Calculated properties

formula; symmetry; functional; crystallographic density Dx [g/cm³]; avg. NN distance rNN [Å]; lattice parameter a [Å]; unit-cell parameter c [Å]; average Pd-site bond length (11 nearest neighbors) [Å]
hexagonal palladium indium bismuth antimonide Pd6In2BiSb; P-6m2; r2SCAN; 10.26; 2.687; 4.483; 11.16; 2.885